According to PBEsol, a neutral Au interstitial in AuSbTe2 in Cmmm (32-atom cell, from the pure elements) has a defect formation enthalpy ΔHf of 1.33 eV.